Calculated properties

r2SCAN+rVV10 predicts that the reaction MoCl5 → MoCl4* + Cl* at a full inhibitor layer of pivalic acid (bound by tBuCOOH → C5H9O2* + ½ H2; 3.9 per nm²) on bare TiN(100) (1.78 nm² cell) (remark: an unconfirmed saddle; the reference layer relaxed to a lower form) has a Mo–Cl distance between the reacting atoms in the transition state of 3.19 Å and a Cl–Ti distance between the reacting atoms in the transition state of 3.55 Å.
r2SCAN+rVV10 predicts that the reaction MoO2Cl2 → MoO2Cl* + Cl* at a full inhibitor layer of butylamine (bound by BuNH2 → C4H10N* + ½ H2; 5.9 per nm²) on bare Mo(110) (1.54 nm² cell) (remark: the inhibitors move aside, over an unknown barrier) has a shorter of the two Mo-Cl distances involved in the reaction at the transition state of 2.60 Å, a transition-state Mo-Cl distance of the reacting pairs, longer of the two of 2.85 Å and a reacting molybdenum–molybdenum internuclear distance in the activated complex of 2.81 Å.
r2SCAN+rVV10 predicts that the reaction MoCl5 → MoCl4* + Cl* at a full inhibitor layer of 1-hexyne (bound by BuCCH → C6H9* + ½ H2; 5.4 per nm²), less one molecule per cell, on W(110) (clean surface) (simulation cell cross-section 1.48 nm²) (remark: an unconfirmed saddle; other bonds change too; the inhibitors move aside, over an unknown barrier) has a Mo–Cl distance between the reacting atoms in the transition state of 3.19 Å, a Mo–W distance between the reacting atoms in the transition state of 2.96 Å and a Cl–W distance between the reacting atoms in the transition state of 2.44 Å.
r2SCAN+rVV10 predicts that the reaction MoCl5 → MoCl4* + Cl* at a full inhibitor layer of trimethoxy(propyl)silane (bound by Si(nPr)(OMe)3 → SiC6H15O3* + ½ H2; 1.8 per nm²), less one molecule per cell, on Pt(111) (clean surface) (simulation cell cross-section 1.67 nm²) has a Mo–Cl distance between the reacting atoms in the transition state of 3.39 Å, a Mo–Pt distance between the reacting atoms in the transition state of 2.46 Å and a Cl–Pt distance between the reacting atoms in the transition state of 2.33 Å.
r2SCAN+rVV10 gives the reaction MoCl5 → MoCl4* + Cl* at a full inhibitor layer of pyridine (bound by pyridine → pyridine*; 2.5 per nm²), less one molecule per cell, on Ru(0001) (clean surface) (simulation cell cross-section 1.57 nm²) a Mo–Cl distance between the reacting atoms in the transition state of 3.07 Å and a Cl–Ru distance between the reacting atoms in the transition state of 2.44 Å.